Computed values

The (0001) surface of Fe2O3 (space group R-3c) (6.6 Å film) was studied in WC, where its net magnetic moment μ equals 0.93 μB/atom.

Hf2MoO6 (space group C2/m) was studied in DFT (PBEsol), where its B_0 equals 239 GPa.

Within DFT (r2SCAN), the (100) surface of YScSb (space group P4/nmm) (8.6 Å film) is found to have a ⟨d_NN⟩ of 3.052 Å, a z_max − z_min of the slab's atomic positions of 6.703 Å and a shortest interatomic distance of 3.003 Å.

Within DFT (r2SCAN), germanium replacing nickel (Ge_Ni) in δ-Al3Ni2 (1 in 12) is found to have an energy of substitution of 2.05 eV.

Selenium replacing vanadium (Se_V) in orthorhombic InVO4 (1 in 6) was studied in DFT (r2SCAN), where its energy of substitution equals 7.87 eV.

Within DFT-LDA, a neutral tungsten vacancy defect (v_W) (site 3 of 3) in NbW3S6Se2 (space group P3m1) (48-atom cell) is found to have a N(E) within ~0.4 eV of E_F of 0.360 states/eV per atom.

Within hybrid DFT (HSE06), a neutral tellurium-on-indium antisite (Te_In) (6-fold site) in a sheet of BiIn3Te6 (40-atom cell) is found to have a calculated largest E_g near the Fermi energy of 0.368 eV and a calculated HOMO-LUMO gap of 0.000 eV.

Within DFT-LDA, niobium replacing scandium (Nb_Sc) in scheelite-type ScVO4 (1 in 8) (remark: doubtful: it includes the strain energy of another functional's geometry) is found to have an energy of substitution of 3.12 eV.

Bismuth replacing scandium (Bi_Sc) in Sc2SbSe (space group R-3m) (1 in 14) was studied in HISS, where its N(E) within ~0.4 eV of E_F equals 0.374 states/eV per atom.

Within DFT (r2SCAN), chromium replacing zinc (Cr_Zn) in LN-type ZnTiO3 (1 in 8) is found to have a largest atomic spin magnetic moment of 2.629 μ_B.

Hf4NiSi (space group P4/mcc) was studied in DFT (r2SCAN), where its N(E) within ~0.4 eV of E_F equals 0.891 states/eV per atom.

Ti2RhSi2 (space group P4/mbm) was studied in hybrid DFT (HSE06), where its N(E) within ~0.4 eV of E_F equals 0.320 states/eV per atom.